First-principles data

When a Bi atom occupying a Cd lattice site in orthorhombic Ca2CdAsSb (No. 36) (sublattice concentration 1/6) is calculated with DFT-HSE06, the ΔE_sub is 2.2 eV.
When a Ta atom occupying a Te lattice site in hexagonal TeO3 (tellurium trioxide) (No. 182) (sublattice concentration 1/12) is calculated with r²SCAN+D3(BJ)-ATM, the ΔE_sub is -5.9 eV.
When monoclinic NbTi2Sn2S10 (No. 12) is calculated with rVV10, the lowest zone-center optical phonon frequency (negative if imaginary) is -82.98 cm-1.
We ran DFT-PBEsol on a trigonal CoPdSn2(10-10) slab (No. 164) (thickness t = 10.2 Å) and found that its electronic DOS in a window of about ±0.2 eV centered on the Fermi energy is 0.696 states/eV per atom.
When Ti4AuZn (P4/mmm) is calculated with DFT-HSE06, the calculated energy gap is 0.0 eV.
When Li substituting for Si in ZrSiO4 (I41/amd) (1 in 6) is calculated with DFT-HSE06, the calculated maximum gap around the Fermi energy is 3.936 eV, the calculated HOMO-LUMO energy gap ΔEHL is 0.000 eV, the total spin moment per cell is 3 μB and the largest local magnetic moment (spin contribution) is 0.551 μB. In the lab, undoped ZrSiO4 (body-centred tetragonal, I41/amd) shows a band gap of 6.5 eV (approximate experimental value).
We ran DFT-r2SCAN on Ni substituting for Zn in chalcopyrite ZnGeAs2 (I-42d) (1 in 8) and found that its calculated maximum gap around the Fermi energy is 0.351 eV and its calculated HOMO-LUMO energy gap ΔEHL is 0.000 eV. In the lab, undoped ZnGeAs2 (I-42d) shows a band gap of 1.15 eV.
We ran DFT-HSE06 on a neutral F-site vacancy (site 2 of 3) in orthorhombic Mn3ZnF8 (No. 21) (36-atom supercell) (remark: not the ground state) and found that its calculated maximum gap around the Fermi energy is 2.079 eV, its calculated HOMO-LUMO energy gap ΔEHL is 1.230 eV, its total spin moment per cell is 44 μB and its largest local magnetic moment (spin contribution) is 4.498 μB.
When monoclinic CdAl4As2P2S (No. 6) is calculated with DFT-r2SCAN, the average electron effective mass is 0.33 m0.
We ran DFT-HSE06 on a tetragonal NaMg2InSe4(100) slab (No. 121) (thickness t = 15.6 Å) and found that its CBM depth below vacuum is 4.1 eV.
When a neutral Cd-site vacancy (site 3 of 6) in orthorhombic Cd2SeTe (No. 25) (24-atom supercell) is calculated with DFT-r2SCAN (remark: doubtful: the cell, or its vacuum, may be too small for this result), the average outward movement of the atoms coordinating the defect site is -0.424 Å and the maximum change in position of a host atom is 1.193 Å.
When a L21 Co2MnGa(110) slab (thickness t = 8.0 Å) is calculated with DFT-PBEsol, the net magnetization is 1.1 μB per atom.
When a Te atom occupying a Sb lattice site (site 2 of 2) in monoclinic Ga2Al2As3Sb (No. 8) (sublattice concentration 1/6) is calculated with OFR2 (remark: doubtful: it includes the strain energy of another functional's geometry), the ΔE_sub is 0.4 eV.
We ran WC on a neutral F-site vacancy in trigonal Li2CrO2F (No. 164) (24-atom simulation cell, with respect to the elemental phases) (remark: not the ground state; doubtful: it includes the strain energy of another functional's geometry) and found that its formation energy is 6.7 eV.
We ran SevenNet-0 (machine-learned potential) on La4Ni6Pt2SiGe7 (I-42m) and found that its cell volume per atom is 18 A^3/atom.
When a Si atom occupying a C lattice site (next to 4 Hf and 2 Nb) in orthorhombic Hf3NbC4 (No. 65) (sublattice concentration 1/16) is calculated with SevenNet-l3i5 (machine-learned potential), the ΔE_sub is 2.3 eV.
When the (110) surface of Mg3Gd (Fm-3m) (7.7 Å film) is calculated with optB86b-vdW+U+SOC (remark: not the ground state), the net magnetization is 1.9 μB per atom.
When a neutral Al-site vacancy (next to 1 Ga and 3 Te) in trigonal Ga3AlTeSe3 (No. 156) (64-atom simulation cell, with respect to the elemental phases) is calculated with HSE06+D3(BJ) (remark: doubtful: it includes the strain energy of another functional's geometry), the formation energy is 2.6 eV.
When cubic TiCu2Al (No. 225) is calculated with AM05, the electronic DOS in a window of about ±0.4 eV centered on the Fermi energy is 0.467 states/eV per atom.
When monoclinic Ru2Co3Ni (No. 6) is calculated with DFT-r2SCAN, the electronic DOS in a window of about ±0.4 eV centered on the Fermi energy is 1.017 states/eV per atom, the spin polarization near EF is -27.23 % and the largest local magnetic moment (spin contribution) is 1.984 μB.
We ran r²SCAN+SOC on the (10-11) surface of IrRh2In4 (R-3m) (3.8 Å film) and found that its electronic DOS in a window of about ±0.2 eV centered on the Fermi energy is 0.615 states/eV per atom.
We ran EAM (force field) on trigonal Pt2PdNi3 (No. 156) and found that its elastic stiffness constant C44 is 52.93 GPa, its Poisson's ratio (Voigt–Reuss–Hill average) is 0.357, its aggregate compressional wave velocity VP is 4.230 km/s, its vt (polycrystal) is 1.997 km/s and its θD from elastic constants is 284.1 K.
When a monoclinic Ba2ZnNAs(010) slab (No. 11) (thickness t = 6.2 Å) is calculated with DFT-HSE06, the mean distance to the closest neighbouring atom is 2.234 Å, the film thickness measured between the outermost atomic centers is 4.489 Å and the minimum interatomic distance is 1.792 Å.
We ran DFT (LDA) on BaRuTeO6 (P312) and found that its largest local magnetic moment (spin contribution) is 1.394 μB.
When a neutral Sc-site vacancy (next to 2 Ge, 3 Se and 1 Te) in monoclinic Sc4GeTeSe2 (No. 10) (32-atom supercell) is calculated with optB88-vdW, the electronic DOS in a window of about ±0.4 eV centered on the Fermi energy is 0.392 states/eV per atom.
When monoclinic CaOBr (No. 12) is calculated with mBEEF (remark: doubtful), the average electron effective mass is 1.37 m0.
We ran DFT-r2SCAN on Zn5HgSe4Te2 (P31m) and found that its ρ_calc is 5.921 g/cm3, its mean distance to the closest neighbouring atom is 2.503 Å, its lattice parameter along the a axis is 7.204 Å, its unit-cell parameter c is 6.854 Å, its Hg–neighbour distance averaged over the 4 closest atoms is 2.697 Å and its Zn–neighbour distance averaged over the 4 closest atoms is 2.530 Å.
We ran HSE12s on a trigonal MgCuAs(11-20) slab (No. 156) (thickness t = 6.2 Å) and found that its ionisation energy is 5.1 eV.
When orthorhombic MnFe5Ni4 (No. 47) is calculated with DFT-PBEsol (remark: doubtful), the formation energy per atom is 0.0 eV atom⁻¹.
When Ba3LaTi4O12 (P4/mmm) is calculated with DFT-HSE06, the electronic DOS in a window of about ±0.4 eV centered on the Fermi energy is 0.169 states/eV per atom.
We ran OFR2 on As substituting for Se (site 2 of 3) in Hf4S3Se3Te2 (Cm) (1 in 6) and found that its electronic DOS in a window of about ±0.4 eV centered on the Fermi energy is 0.170 states/eV per atom.
We ran DFT-r2SCAN on a thin film exposing the (001) face of Au3Cu2 (thickness ≈ 13 Å, indexed as {111} in the underlying tetragonal cell, Ag substituted for the outermost Au) (remark: doubtful) and found that its electronic DOS in a window of about ±0.2 eV centered on the Fermi energy is 0.304 states/eV per atom.